Simulation summary

DFT-LDA gives Hg$_4$Si$_3$GeSe$_4$ (space group Cm) (remark: doubtful: it includes the strain energy of another functional's geometry) a ΔE$_{mix}$ vs. Pmn21 HgGeSe and Pmn21 HgSiSe of 0.311 meV per atom.

HSE06 hybrid DFT predicts that Hg2SiGeSe2 (space group Pc) (remark: doubtful: it includes the strain energy of another functional's geometry) has a ΔE$_{mix}$ vs. Pmn21 HgGeSe and Pmn21 HgSiSe of 0.015 meV per atom.